First-principles data

| Crystal | Space group | Theory | Atomic volume [Å³/atom] |
|---|---|---|---|
| Hf3Al5 | Pmmm | GGA-PBEsol | 17.6 |